Simulation summary

- reduced-density amorphous InGaZnO4 (ρ = 4.75 g cm⁻³), O atom (bonded to 2 In and 1 Ga at 1.85 to 2.17 Å), pristine structure from quench run 5: r²SCAN with semicore states (remark: such values missed their lab check; a learned potential made the glass) ¹⁷O NMR quadrupolar coupling parameter C_Q -3.91 MHz